r²SCAN+rVV10 run on a-Ta2O5 surface, OH coverage 4.7 nm⁻², reaction O-Hf(C5H5)(NMe2)2* + H2O → O-Hf(C5H5)(NMe2)(OH)* + HNMe2 (co-reactant's ligand exchange; following O-H* + HfCp(NMe2)3 → O-Hf(C5H5)(NMe2)2* + HNMe2; the grafted Hf is bonded to one O of the surface), 1.27 nm² surface cell (remark: this method missed its lab check on barriers; a higher saddle may lie on the way; a lower path may exist; one patch of a glass that a learned potential made; other bonds change too; the barrier may be largely the molecule's release from another site; the path ends above the lowest product, and the step's own rise may be far lower; the starting surface has a lower form) finished: overall energy barrier including desorption (largest rise from any state to a later one) = 1.34 eV
PBEsol ΔSCF on r²SCAN+rVV10 geometries run on hydroxylated (010) face of beta-Ga2O3 bearing 5.8 terminal and 5.8 bridging OH groups per square nanometer, surface Ga atom (bonded to 5 O, and to O of the adsorbate; 1.8 Å below the adsorbate-free surface's top heavy atom) beside the adsorbed product of the step O-GaMe2* + O3 → O-GaMe(OOOMe)* (earlier: GaMe3 binds at O-H and loses Me as CH4), surface coverage 0.73 nm⁻² (remark: its lab check passed, but had no case like this; its calibration, in a metal, may not carry over; the product may have lower forms) finished: BE(Ga 2p3/2) relative to E_vac of the surface prior to adsorption (single-line experimental calibration) = 1122.05 eV
r²SCAN with HSE06 band edges + a polaron self-interaction correction run on ordered Mg0.125Zn0.875Se (space group F-43m, cubic), Ge-on-Se substitution (Ge_Se), ordered alloy, 16e site, 4 Zn neighbours at a mean 2.47 Å, most favourable growth conditions, Δμ_Ge = 0 eV and Δμ_Se = -1.7 eV relative to the elements (remark: not checked against measurements) finished: formation energy E_f of the defect with charge -1 for a Fermi level at the top of the valence band = 3.62 eV
r²SCAN ΔSCF on r²SCAN+rVV10 geometries run on clean (101)-oriented anatase-type TiO2 surface, surface Ti atom (bonded to 5 O, and to N of the adsorbate; 0.7 Å below the adsorbate-free surface's top heavy atom) beside the adsorbed product of the step Hf(NMe2)3* → Hf(NMe2)2* + NMe2* (earlier: Hf(NMe2)4 dissociates at its bond to NMe2), surface coverage 0.86 nm⁻² (remark: its lab check passed, but had no case like this; the product may have lower forms; less sure, as electrons probably drifted into a level that the hole pulls down; less sure for a transition metal in a compound) finished: titanium 2p3/2 core-electron binding energy shift (ΔCEBE) from the same level in the substrate = -0.57 eV, Ti 2p3/2 final-state shift vs. the substrate line = -0.13 eV
r²SCAN on HSE06 geometries run on monoclinic zirconia, In-on-Zr substitution (In_Zr), charge +1, spin 1, about C1 symmetry, nucleus: O with 3 Zr at 2.04 to 2.22 Å, 2.84 Å from the atom with the most spin (remark: a lower, rearranged state exists) finished: ¹⁷O quadrupolar coupling constant CQ = -1.32 MHz, net spin within the atom's Voronoi cell = 0.047 electrons
HSE06-D3(BJ)//r²SCAN+rVV10 with a ωB97M-V cluster correction run on β-phase Si3N4 (0001) surface functionalized with NH2 at 6.0 groups/nm² and NH at 6.0 groups/nm², etch step (*N)2(*NH)Si(OCH3) + HCl(g) → (*N)2(*NH)SiCl + CH3OH(g) (HCl replacing OCH3), 1.50 nm² surface cell (remark: r2SCAN+rVV10 missed its lab check on barriers; a higher saddle may lie on the way; the saddle may be that of another motion) finished: E(TS) − E(separated reactants) = 1.41 eV, ΔE‡_rev (adsorbed products → TS) = 1.69 eV
ωB97X-D3(BJ) run on reactant complex of the gas-phase ligand exchange WH2Cp2 + BCl3 → WHCp2Cl + BHCl2, S = 0 finished: boron–hydrogen distance for the bond that the reaction forms = 1.32 angstrom, Mayer bond order of the B–H bond formed in the reaction = 0.45
ωB97M-V/SMD//B3LYP-D4 with 12 explicit outer waters run on [CuI2(H2O)2]⁻ dissolved in water, T-4 geometry, singlet spin state finished: total intrinsic atomic orbital (IAO) charge on the outer waters = -0.08 e